First-principles data

| Crystal | Symmetry | Functional | Result |
|---|---|---|---|
| V₂Cr₄Al₃C₃ | No. 15 | DFT (r2SCAN) | maximum local spin magnetic moment μ_spin within a sphere 1.28 μB; energy change from the most favourable altermagnetic order to the most favourable competing order -41 meV per magnetic atom |
| PrNiGe₂ | No. 63 | DFT (r2SCAN) | Im ε_inter at ħω = 3 eV 13; Im ε_inter at ħω = 5 eV 11 |
| Cs₂Tl₂Sb | No. 15 | r²SCAN+rVV10 | heat of formation -0.36 eV/atom |
| ScZr₂NbO | No. 123 | DFT (r2SCAN) | elastic constant C11 212 GPa; elastic constant C12 95.5 GPa; elastic constant C13 107 GPa; elastic constant C33 195 GPa; elastic constant C44 86.5 GPa; elastic constant C66 93.1 GPa |